First-principles data

CsNpO6Pb in No. 74 by r²SCAN shifted to the HSE06 gap → refractive index n (λ → ∞) 2.16, electronic dielectric constant 4.65, index of refraction at 589 nm 2.31, long-wavelength birefringence 0.090, birefringence (λ = 589 nm) 0.099, photon energy hν at the 1 per micron onset of direct absorption 2.90 eV
Li2S4U in No. 74 by r²SCAN shifted to the HSE06 gap → refractive index n (λ → ∞) 2.64, electronic dielectric constant 6.95, index of refraction at 589 nm 2.62, long-wavelength birefringence 0.436, birefringence (λ = 589 nm) 0.894, photon energy hν at the 1 per micron onset of direct absorption 1.76 eV
CeS2I2 in P-1 by r²SCAN+rVV10 shifted to the HSE06 gap → refractive index n (λ → ∞) 2.45, electronic dielectric constant 6.02, index of refraction at 589 nm 2.95, long-wavelength birefringence 0.147, birefringence (λ = 589 nm) 0.611, photon energy hν at the 1 per micron onset of direct absorption 1.82 eV
Cl12Mn3Rb4Sn in No. 229 by r²SCAN+U+rVV10 shifted to the HSE06 gap → refractive index n (λ → ∞) 1.82, electronic dielectric constant 3.31, index of refraction at 589 nm 1.87, ν_d 22, photon energy hν at the 1 per micron onset of direct absorption 3.83 eV, computed optical absorption onset relative to E_g 0.13 eV
CuH2Rb in No. 227 by r²SCAN shifted to the HSE06 gap → refractive index n (λ → ∞) 2.06, electronic dielectric constant 4.26, index of refraction at 589 nm 2.16, ν_d 15, photon energy hν at the 1 per micron onset of direct absorption 3.77 eV, computed optical absorption onset relative to E_g 0.14 eV
NaTlWS4 in P21/m by r²SCAN+rVV10 shifted to the HSE06 gap → refractive index n (λ → ∞) 2.46, electronic dielectric constant 6.06, index of refraction at 589 nm 2.70, long-wavelength birefringence 0.092, birefringence (λ = 589 nm) 0.135, photon energy hν at the 1 per micron onset of direct absorption 2.90 eV
Gd2O5Re in No. 87 by r²SCAN shifted to the HSE06 gap → refractive index n (λ → ∞) 2.36, electronic dielectric constant 5.55, index of refraction at 589 nm 2.56, long-wavelength birefringence 0.190, birefringence (λ = 589 nm) 0.163, photon energy hν at the 1 per micron onset of direct absorption 2.13 eV
MnO24P6Ta3 in No. 1 by r²SCAN+U shifted to the HSE06 gap → refractive index n (λ → ∞) 1.71, electronic dielectric constant 2.93, index of refraction at 589 nm 1.74, long-wavelength birefringence 0.026, birefringence (λ = 589 nm) 0.030, ν_d 34
C10H7BrN2 in No. 14 by r²SCAN+rVV10 shifted to the HSE06 gap → refractive index n (λ → ∞) 1.86, electronic dielectric constant 3.44, index of refraction at 589 nm 1.92, long-wavelength birefringence 0.223, birefringence (λ = 589 nm) 0.247, ν_d 19
Cs3KO5Sb2 in No. 8 by r²SCAN+rVV10 shifted to the HSE06 gap → refractive index n (λ → ∞) 1.82, electronic dielectric constant 3.30, index of refraction at 589 nm 1.87, long-wavelength birefringence 0.076, birefringence (λ = 589 nm) 0.102, ν_d 18
C2FeO6Zn in No. 2 by r²SCAN+U shifted to the HSE06 gap → refractive index n (λ → ∞) 1.80, electronic dielectric constant 3.24, index of refraction at 589 nm 1.83, long-wavelength birefringence 0.228, birefringence (λ = 589 nm) 0.244, ν_d 45
Zr6CCl14 in Cmce by r²SCAN shifted to the HSE06 gap → refractive index n (λ → ∞) 2.43, electronic dielectric constant 5.90, index of refraction at 589 nm 3.17, long-wavelength birefringence 0.064, birefringence (λ = 589 nm) 0.444, photon energy hν at the 1 per micron onset of direct absorption 1.99 eV